1. ZnIr<sub>2</sub>Sc<sub>4</sub> (C2/m, monoclinic): r²SCAN N(E) within ~0.4 eV of E<sub>F</sub> 0.640 states/eV per atom
2. Zn<sub>2</sub>Cd<sub>4</sub>Se<sub>5</sub>Te (Cm, monoclinic): PBEsol E<sub>form</sub> -0.54 eV/atom
3. CeSeCl (P4/nmm, tetragonal): PBEsol total magnetic moment per atom 0.32 μB per atom
4. CdZn<sub>5</sub>Hg<sub>6</sub>Se<sub>4</sub>Te<sub>8</sub> (Fmm2, orthorhombic): PET-MAD-S 1.6 (machine-learned potential) transverse sound velocity v<sub>t</sub> of the polycrystalline aggregate 1.598 km/s, θ<sub>D</sub> from elastic constants 171.2 K
5. Ga<sub>6</sub>ZrMg (P4/mmm, tetragonal): r²SCAN lattice parameter a 5.846 Å, unit cell dimension c 4.023 Å
6. InAgTi (P6<sub>3</sub>/mmc, hexagonal): PET-OMAD-S (machine-learned potential) G<sub>VRH</sub> 45.64 GPa, isotropic Young's modulus in the Voigt–Reuss–Hill (VRH) scheme 120.1 GPa, c<sub>11</sub> 188.2 GPa, c<sub>12</sub> 93.33 GPa, c<sub>13</sub> 63.06 GPa, c<sub>33</sub> 168.3 GPa
7. Ir<sub>2</sub>TbB<sub>2</sub> (Fddd, orthorhombic): PBEsol volume 14.4 A^3/atom
8. AuCa<sub>2</sub>Sr (P4mm, tetragonal): r²SCAN N(E) within ~0.2 eV of E<sub>F</sub> 0.847 states/eV per atom, average electron speed at the Fermi level 3.794 10⁵ m/s
9. La<sub>4</sub>Ca<sub>3</sub> (I4/mmm, tetragonal): MACE-MPA-0 (machine-learned potential) lowest optical phonon frequency at Γ (imaginary shown as negative) 30.60 cm⁻¹
10. Ta2Ni3 (P4/nmm): PBEsol N(E) within ~0.4 eV of E<sub>F</sub> 0.522 states/eV per atom
11. CdCu<sub>2</sub>SiS<sub>4</sub> (I-42m, tetragonal), (100) surface plane, t<sub>film</sub> = 13.5 Å: HSE06 ionisation energy 6.68 eV
12. Ag2CuSnSe4 (I-42m), neutral Ag-on-Sn antisite, 32-atom cell, from the pure elements: r2SCAN+SOC (remark: doubtful: it includes the strain energy of another functional's geometry) defect formation enthalpy ΔH<sub>f</sub> 2.13 eV
13. Y2Ir3CoGa4 (P-4m2), neutral Ga vacancy (site 3 of 3), 30-atom cell: r²SCAN N(E) within ~0.4 eV of E<sub>F</sub> 0.534 states/eV per atom
14. MnBaP<sub>2</sub>Se<sub>8</sub> (P-3, trigonal), (11-20) surface plane, t<sub>film</sub> = 9.1 Å: WC highest spin moment of any atom 3.675 μ_B
15. Sc<sub>4</sub>CNO<sub>2</sub> (I4/mmm, tetragonal): LDA (remark: doubtful: it includes the strain energy of another functional's geometry) E<sub>form</sub> -2.56 eV/atom
16. Hg<sub>2</sub>NaRbBr<sub>6</sub> (R-3, rhombohedral): HSE06 calculated bandgap energy 3.30 eV
17. Ir3Zn (Imm2): PBEsol lattice parameter a 2.718 Å, cell parameter along the b axis 8.688 Å, unit cell dimension c 4.698 Å, theoretical density 19.22 g/cm^3, mean nearest-neighbour distance 2.632 Å, smallest interatomic separation 2.623 Å
18. Cd<sub>3</sub>Zn<sub>2</sub>MgS<sub>2</sub>Se<sub>4</sub> (Cm, monoclinic): TASK calculated bandgap energy 2.66 eV
19. AuRbS<sub>2</sub>O<sub>8</sub> (P-1, triclinic), neutral O vacancy defect (site 1 of 4), 36-atom cell, chemical potentials of the pure elements: r2SCAN+D4 defect formation enthalpy ΔH<sub>f</sub> 1.49 eV
20. MoCu<sub>2</sub>O<sub>5</sub> (C2/m, monoclinic): PBEsol (remark: doubtful: the moment doesn't fit the electron count, so bands are partly filled on this k-mesh) N(E) within ~0.4 eV of E<sub>F</sub> 0.342 states/eV per atom, spin polarization near E<sub>F</sub> -17.64 %, highest spin moment of any atom 0.404 μ_B
21. Ni<sub>2</sub>Ir<sub>7</sub>Y<sub>3</sub> (C2/m, monoclinic), neutral Y vacancy defect (20-fold site), 36-atom cell, chemical potentials of the pure elements: r²SCAN defect formation enthalpy ΔH<sub>f</sub> 5.58 eV
22. Ga<sub>2</sub>AlLi<sub>3</sub>O<sub>6</sub> (Cm, monoclinic): r²SCAN E<sub>form</sub> -2.23 eV/atom
23. Al<sub>6</sub>CuRh<sub>5</sub> (Immm, orthorhombic): PBEsol volume 13.1 A^3/atom
24. NbMo3Se4Te4 (P3m1), V substituting for Mo (next to 6 Se), 1 in 9: rVV10 ΔE<sub>sub</sub> -0.12 eV